First-principles data

Crystal, Symmetry, Case, Functional, Result, lab value
tetragonal W₄ReB₂P, I4/mcm, -, DFT (r2SCAN), energy of formation -0.19 eV/atom, -
monoclinic trititanium pentoxide, C2/m, -, DFT (r2SCAN), energy of formation -3.21 eV/atom, Ti3O5 (β): formation enthalpy -585 kcal/mol (298 K)
tetragonal Sr₂₃O₂₂(O₂)₂, P4/mmm, -, DFT (r2SCAN), volume 16.8 Å³/atom, -
trigonal nickel aluminum silicide Ni₃Al₂Si, P3̄m1, -, DFT (r2SCAN), energy of formation -0.59 eV/atom, -
cubic ordered Ti₃In₀.₅Ga₀.₅, Pm3̄, -, DFT-PBEsol, energy of formation -0.24 eV/atom, -
Zr21Si6C6N22, P-3m1, compare: mixture, DFT-PBEsol, volume in PBEsol 11.48 Å³ per atom; formation energy in PBEsol -1.537 eV per atom, -
tetragonal Ti₄GaGe₃Sb₃Te (001) surface, P4̄m2, slab: large, RPBE, adsorption energy of Cl by RPBE 0.26 eV, -
trigonal Ni-Ir-Pt compound NiIrPt, P3̄m1, -, DFT (LDA), density 18.92 g/cm³; energy above competing phases 43 meV/atom; states at Fermi level 1.37 per eV per atom, -